DFT results

[a learned potential, at 300 K with vibrations, on a structure that the potential relaxed and DFT didn't] BaPt4Sb12 (space group Im-3): finite-temperature volume V at room temperature (MLIP, vibrations included) = 25.48 A^3/atom
[a learned potential, at 300 K with vibrations, on a structure that the potential relaxed and DFT didn't] Tb2RuIn (space group #225): finite-temperature volume V at room temperature (MLIP, vibrations included) = 22.79 A^3/atom